Computed values

crystal  case  functional  remark  thermochemical threshold energy at 0 K [eV]
dissociative electron capture by gaseous SeOBr to give SeBr⁻ and atomic oxygen  -  PBE0-D3(BJ)//ωB97X-D3(BJ)  not checked against measurements  1.50
gas-phase ion-pair formation e⁻ + TaCl4(OSiMe3) → TaCl4⁻ + OSiMe3⁺ (rearranged) + e⁻  -  B2GP-PLYP-D3(BJ)//ωB97X-D3(BJ)  not checked against measurements; a ground state's spin is unsure  9.33
gas-phase dissociative electron attachment e⁻ + Fe(CO)4(NCMe) → Fe(CO)3(NCMe)⁻ + CO  NCMe: acetonitrile  r2SCAN-D4//ωB97X-D3(BJ)  not checked against measurements; the double hybrid and the other functionals disagree  0.10
gas-phase electron-impact dissociative ionization e + W(CO)(NO) → W(NO)⁺ + CO + 2e  -  r2SCAN-D4//ωB97X-D3(BJ)  not checked against measurements; a ground state's spin is unsure  10.11
gas-phase ion-pair formation e⁻ + n-C6H14 → CH3CH2CHCH2CH2CH3⁺ + H⁻ + e⁻  parent molecule: hexane  PBE0-D3(BJ)//ωB97X-D3(BJ)  not checked against measurements  10.35
gas-phase negative-ion formation process SiCl + e⁻ → Cl + Si⁻  -  r2SCAN-D4//ωB97X-D3(BJ)  not checked against measurements  2.92
gas-phase dissociative ionization e⁻ + GaH2(NMe2) → GaH(NMe2) + H⁺ + 2 e⁻  -  CCSD(T)//ωB97X-D3(BJ)  not checked against measurements  17.11
the gas-phase dissociative electron attachment e⁻ + SbPhCl2 → SbPhCl + Cl⁻  -  B2GP-PLYP-D3(BJ)//ωB97X-D3(BJ)  not checked against measurements  -0.13
gas-phase dissociative ionization e⁻ + BH3(thf) → BH2(thf) + H⁺ + 2 e⁻  thf: tetrahydrofuran  PBE0-D3(BJ)//ωB97X-D3(BJ)  not checked against measurements  17.77
gas-phase dissociative ionization e⁻ + WO2(OH)(OtBu) → WO2(OtBu)⁺ + OH + 2 e⁻  -  B2GP-PLYP-D3(BJ)//ωB97X-D3(BJ)  not checked against measurements  13.35
Cl⁻ production by DEA to gas-phase SbHCl with SbH as the neutral fragment  -  B2GP-PLYP-D3(BJ)//ωB97X-D3(BJ)  not checked against measurements  -0.42
the gas-phase dissociative ionization e⁻ + Ni(C2Me2)(CO)2 → Ni(CO)2⁺ + MeC≡CMe + 2 e⁻  C2Me2: 2-butyne  r2SCAN-D4//ωB97X-D3(BJ)  not checked against measurements  10.15
the gas-phase dissociative ionization e⁻ + SiFClI2 → SiFClI⁺ + I + 2 e⁻  -  CCSD(T)//ωB97X-D3(BJ)  not checked against measurements  10.83
the gas-phase dissociative electron attachment e⁻ + SiCpCl → SiCl⁻ + Cp  -  r2SCAN-D4//ωB97X-D3(BJ)  not checked against measurements  1.70
gas-phase ion-pair dissociation e⁻ + BHCl2 → BHCl⁺ + Cl⁻ + e⁻  -  B2GP-PLYP-D3(BJ)//ωB97X-D3(BJ)  not checked against measurements  9.16
the gas-phase dissociative electron attachment e⁻ + NiMe → Ni + CH3⁻  -  r2SCAN-D4//ωB97X-D3(BJ)  not checked against measurements; the double hybrid and the other functionals disagree; an electronic state is unsure  2.54
the gas-phase dissociative ionization e⁻ + SiCl2(NH2)2 → SiCl2(NH2) + NH2⁺ + 2 e⁻  -  CCSD(T)//ωB97X-D3(BJ)  not checked against measurements  15.91
gas-phase dissociative electron attachment e⁻ + GaMe(OH)2 → GaMe(OH) + OH⁻  -  ωB97M-V//ωB97X-D3(BJ)  not checked against measurements  2.74
the gas-phase ion-pair formation e⁻ + TaO(NH2)2 → TaO(NH2)⁺ + NH2⁻ + e⁻  -  CCSD(T)//ωB97X-D3(BJ)  not checked against measurements  11.06
electron-impact ion-pair formation from gas-phase CHF=CF giving C2F2⁺ and H⁻  parent molecule: 1,2-difluorovinyl radical  CCSD(T)//ωB97X-D3(BJ)  not checked against measurements  13.10
gas-phase dissociative electron attachment e⁻ + AsMe2(iPr) → AsMe2⁻ + iPr  -  PBE0-D3(BJ)//ωB97X-D3(BJ)  not checked against measurements  1.85
gas-phase electron-impact dissociative ionization e + HfH3(SH) → HfH3⁺ + SH + 2e  -  ωB97M-V//ωB97X-D3(BJ)  not checked against measurements  11.64
gas-phase dissociative ionization e⁻ + MgMeCl → MgMe⁺ + Cl + 2 e⁻  -  PBE0-D3(BJ)//ωB97X-D3(BJ)  not checked against measurements  11.46
gas-phase ion-pair formation e⁻ + Ru(PhEt)(C4H6) → Ru(PhEt)⁻ + 1,3-C4H6⁺ + e⁻  PhEt: ethylbenzene, ligand: butadiene  r2SCAN-D4//ωB97X-D3(BJ)  not checked against measurements  11.65